As vacancy near the interface of Al₂O₃ on an As-terminated GaAs(001) surface, 6.5 Å into the GaAs from interface 1, the upper As-terminated (001) face of GaAs against Al2O3, at a site bonded to 4 Ga / HSE06 (remark: one site in one model; a metastable level; this method missed its lab check) / vertical level above valence band of GaAs (charge +3 to +2): 0.48 eV / relaxation energy after the vertical transition (charge +3 to +2): 0.39 eV / vertical level above valence band of GaAs (charge +2 to +3): -0.39 eV / relaxation energy after the vertical transition (charge +2 to +3): 0.47 eV / mass-weighted displacement ΔQ between the charge states (+3/+2): 5.9 amu^½ Å
Ga on As's site near the interface of HfO2 on GaAs(110), 5.2 Å into the GaAs from interface 1, the upper (110) face of GaAs against HfO2, at a site bonded to 4 Ga / HSE06 (remark: one site in one model; this method missed its lab check) / vertical level above valence band of GaAs (charge -1 to -2): 0.92 eV / relaxation energy after the vertical transition (charge -1 to -2): 0.28 eV / vertical level above valence band of GaAs (charge -2 to -1): 0.41 eV / relaxation energy after the vertical transition (charge -2 to -1): 0.23 eV / mass-weighted displacement ΔQ between the charge states (-1/-2): 2.7 amu^½ Å
missing arsenic atom near the interface of Al₀.₂₅Ga₀.₇₅As coherently grown on GaAs(001), 6.4 Å into the GaAs from interface 1, site bonded to 4 Ga / HSE06 (remark: one site in one model; a metastable level; this method missed its lab check) / vertical level above valence band of GaAs (charge +3 to +2): 0.42 eV / relaxation energy after the vertical transition (charge +3 to +2): 0.33 eV / mass-weighted displacement ΔQ between the charge states (+3/+2): 5.2 amu^½ Å